Computed values

Formula	Space group	Case	Functional	Remark	Result
Pt3 Rh1	Pmmm, #47	-	LDA (VWN)	doubtful: it includes the strain energy of another functional's geometry	energy relative to the Pm-3m structure 2.69 meV/atom
Mo1 Ta1 V2 W2	Amm2, #38	using the TaNb2W2Mo cell parameters	HSE06	-	calculated band gap 0.00 eV
K3ScCl6	R-3	+2.4% uniaxial strain along [0001]	HSE12	-	lowest optical phonon at the zone centre (negative if imaginary) 53.68 cm⁻¹
stannite-type copper cadmium tin sulphide	-	ε_[100] = +1.2%, uniaxial	HSE06	-	volume 21.6 Å³/atom
ordered MgGe0.5Si0.5P2	I-4, #82	-	r2SCAN	without LO-TO splitting	highest zone-center phonon 470 cm-1
ScInGaN3	P3m1	-	PBEsol	-	lowest optical phonon at the zone centre (negative if imaginary) 109.8 cm⁻¹; mean electronic relative permittivity 9.524; long-wavelength refractive index (mean over directions) 3.086
Ag1 Ca1 Mg1 Y1	F-43m, #216	ε_[110] = +1.2%, uniaxial	LDA	-	calculated band gap 0.00 eV
D022 TaPd3	-	ε_[100] = +3.6%, uniaxial	WC	-	density of states within about 0.2 eV of the Fermi level 0.382 states/eV per atom; mean Fermi velocity 5.080 10⁵ m/s